DFT results

With RPBE//rev-vdW-DF2, we obtain for *SiICH₃ → *SiCH₃ + *I on Mo₅Si₃(110) (Si-terminated) (remark: not checked against measurements) a reaction energy E_rxn, non-interacting separate adsorbates of -0.58 eV.